Computed values

r2SCAN gives ordered Sc0.25In0.5Al0.25N (P4/mmm, tetragonal) a mean atomic volume of 11.5 A^3/atom.
rev-vdW-DF2 predicts that TiPtSe2Te2 (P3m1, trigonal) (-1.5% uniaxial strain along [1-100]) has a mean atomic volume of 24.1 A^3/atom.